Calculated properties

| Compound | Space group | Case | Theory | Remark | Result |
|---|---|---|---|---|---|
| NiBiTe(11-20) | P3m1, #156 | 12.0 Å film | LDA | - | work function Φ 4.81 eV |
| BaInGe(11-20) | P3m1, #156 | 6.8 Å film | r2SCAN | - | work function Φ 3.19 eV |
| Mg3Y2Cu | P6_3/mmc, #194 | - | PBEsol | - | lattice constant a 5.866 Å; cell length c 9.095 Å |
| Ti2Nb2In | C2/m, #12 | - | PET-OMAD-S (machine-learned potential) | - | cell volume per atom 17.9 Å^3/atom |
| Ni7Li3Cu2 | Pmm2, #25 | - | MACE-MPA-0 (machine-learned potential) | - | Voigt–Reuss–Hill shear modulus 50.81 GPa; E_Hill 132.2 GPa; maximum zone-centre vibrational frequency of the computational cell 459.5 cm^-1; enthalpy of mixing ΔH_mix from the Pmm2 end members Ni7Cu5 and Ni7Li5 -20.54 meV/atom; Poisson's ratio (Voigt–Reuss–Hill average) 0.301; longitudinal sound velocity v_l (polycrystalline) 5.133 km/s |
| alpha-Y2Si2O7 | P-1, #2 | - | PBE0 | - | calculated largest E_g near the Fermi energy 7.311 eV; calculated E_LUMO − E_HOMO 7.311 eV |
| Y2Cu2Te | P-6m2 | Mn substituting for Cu (site 2 of 2), 5.56% Mn | PBEsol | - | average DOS within approximately ±0.4 eV of the Fermi level 0.669 states/eV per atom; electron spin polarization in an energy window around E_F -8.42 %; highest spin moment of any atom 2.551 μB |
| CaNi4Sb2 | P4_2/mnm, #136 | neutral nickel-site vacancy, 28-atom cell | HSE06 | - | average DOS within approximately ±0.4 eV of the Fermi level 0.556 states/eV per atom |
| Nb3SiN | Cmcm | (110) surface, 9.4 Å film | optB88-vdW | - | average DOS within approximately ±0.2 eV of the Fermi level 0.654 states/eV per atom |
| Pb8Se5S | C2/m, #12 | - | SevenNet-l3i5 (machine-learned potential) | - | isotropic aggregate V_S 0.740 km/s; θ_D from elastic constants 79.68 K |
| Co2AgCu3 | P3m1 | Ni substituting for Cu (next to 3 Ag and 9 Cu), 8.33% Ni | LDA | - | average DOS within approximately ±0.4 eV of the Fermi level 0.637 states/eV per atom; electron spin polarization in an energy window around E_F -38.07 %; total spin magnetic moment of the cell 12.83 μB; highest spin moment of any atom 1.601 μB |
| BiNO4 | Aem2, #39 | - | MACE-MPA-0+D3(BJ) (machine-learned potential) | - | cell volume per atom 13.3 Å^3/atom |
| Sr2SiO4(001) | Fddd, #70 | 12.9 Å film | r2SCAN | - | calculated smallest direct gap 4.192 eV |
| BeCu | Pm-3m | (110) surface, 20.7 Å film | HSE06 | doubtful: it includes the strain energy of another functional's geometry | surface energy 1.75 J m⁻² |
| WTi2VO8 | Cmmm, #65 | - | r2SCAN | not the ground state | lattice constant a 6.523 Å; cell length b 6.603 Å; cell length c 5.939 Å |
| BeZnTe2 | I-42d | - | HSE06 | - | E_f -0.55 eV atom⁻¹ |